Simulation summary

r²SCAN+rVV10 gives monoclinic Na2AlGaSi4O12 (C2) (remark: doubtful: it includes the strain energy of another functional's geometry) a NaAlSi2O6–NaGaSi2O6 mixing energy (C2/c endmembers as reference) of 0.436 meV atom⁻¹.